DFT results

HSE06 + spin-orbit coupling predicts that electrons in Ba2YTaO6 in I4/m has a S at carrier concentration 1e+18 cm⁻³ and T = 900 K of -734 μV K⁻¹, a S at carrier concentration 1e+19 cm⁻³ and T = 900 K of -536 μV K⁻¹, a S at carrier concentration 1e+20 cm⁻³ and T = 900 K of -340 μV K⁻¹ and a S at carrier concentration 1e+21 cm⁻³ and T = 900 K of -160 μV K⁻¹.
r2SCAN + spin-orbit coupling gives holes in half-Heusler TaCoSn (remark: The undoped crystal's own electrons and holes change the coefficient by 10 μV/K or more up to 10¹⁸ per cm³ at 900 K, and the second set's often at heavier doping and lower temperature too. Those values hang on the gap, and on giving electrons and holes the same relaxation time. HSE06 gives these bands a gap of 1.44 eV) a maximum power factor divided by relaxation time at 300 K of 48 ×10¹⁰ W/(m K² s), a maximum power factor divided by relaxation time at 600 K of 110 ×10¹⁰ W/(m K² s) and a maximum power factor divided by relaxation time at 900 K of 140 ×10¹⁰ W/(m K² s).
PBEsol+U gives Ca1 O8 V3 in C2/m, no. 12 (remark: without LO-TO splitting) a highest Γ-point phonon frequency of 961 cm⁻¹.
r2SCAN predicts that F10 Rb1 Y3 in Fm-3m, no. 225 has an rms vibrational amplitude of rubidium along a single axis at T = 0 K of 0.049 Å, an rms vibrational amplitude of yttrium along a single axis at T = 0 K of 0.035 Å and an rms vibrational amplitude of fluorine along a single axis at T = 0 K of 0.062 Å.